Computed values

* Ir2Si [Fm-3m]: HSEsol density of states within about 0.2 eV of the Fermi energy 0.606 states/eV per atom, average band velocity magnitude at E_F 8.130 10⁵ m/s
* Zr₂TiGe₂ [P4/mbm, No. 127], (100) facet, 10.4 Å thick film: GGA-PBEsol density of states within about 0.2 eV of the Fermi energy 1.144 states/eV per atom